Q: What does rev-vdW-DF2 give for AlCl3 on the N(CH3)2-modified Al3Ti(110) slab (aluminum termination, initial N(CH3)2 surface density 3.6 per nm²) (surface cell area 1.4 nm²)?
A: The shortest adsorbate-to-substrate Al–Ti bond distance is 2.73 Å, the minimum Al-Al bond length between adsorbate and surface is 2.82 Å, the shortest adsorbate-to-substrate Cl–Al bond distance is 2.44 Å and the maximum Al-Cl bond length within the adsorbate is 2.42 Å.